Computed values

With r2SCAN, we obtain for MgNi5P3 (Cmcm) a mean Bader basin volume (Mg) of 6.6 Å³, a mean Bader basin volume (Ni) of 11.4 Å³ and a mean Bader basin volume (P) of 16.8 Å³.
With r2SCAN, we obtain for monoclinic Pd<sub>3</sub>Au<sub>2</sub>Al<sub>4</sub> (C2/m) a permittivity at 633 nm (ε1) of -4.2 and a permittivity at 633 nm (ε2) of 5.9.